According to r²SCAN, Cu on Si sites at the (211) twin boundary in C11b WSi₂ (Si substitutional site, 2.0 Å off the boundary plane, 1 solute/0.85 nm²) (remark: not checked against measurements) has a segregation energy from a substitutional site in bulk WSi2 (negative if bound) of -0.08 eV.
According to RPBE, Ti substituting for Si at the coincidence interface of tetragonal WSi₂(110) with Ta-terminated WC-type TaN(0001) (area per solute 0.71 nm², supercell with 4:9 surface cells, rotation angle 0.2°, in-plane strains in TaN of 3.1% and 2.3%) (remark: not checked against measurements; an idealized interface, with no sites tried inside the TaN) has a segregation energy from a substitutional site in bulk WSi2 (negative if bound) (most stable site) of -1.16 eV.